{"compound": "tetragonal Au2Pt4CdMg5", "space_group": "I4/mmm, No. 139", "method": "DFT (PBEsol)", "density of states within about 0.4 eV of the Fermi level [states/eV per atom]": 0.251, "highest zone-centre vibration of the computed cell [cm⁻¹]": 319.1, "energy of mixing from Mg3Pt2Au and Cd3Pt2Au in the P4/mmm structure [meV/atom]": 1.409}
{"compound": "trigonal Al3Ga3N5As", "space_group": "P3m1, No. 156", "method": "rSCAN", "density of states within about 0.4 eV of the Fermi level [states/eV per atom]": 0.092}